Computed values

[r2SCAN meta-GGA] tetragonal CuYAs₂ (space group #129): imaginary part of the interband dielectric function at 0.5 eV = 25, imaginary part of the interband dielectric function at 0.75 eV = 19, imaginary part of the interband dielectric function at 1 eV = 12, imaginary part of the interband dielectric function at 1.25 eV = 11, imaginary part of the interband dielectric function at 1.5 eV = 11, imaginary part of the interband dielectric function at 2 eV = 12